First-principles data

Formula, Space group, Case, Functional, Result
Ca3Ni8Ga, "R3m, no. 160", under 5 GPa pressure, PET-OMat-S (machine-learned potential), volume 13.9 Å³ per atom
SnSb3, "R-3m, no. 166", -, PBEsol, ΔHf -0.02 eV per atom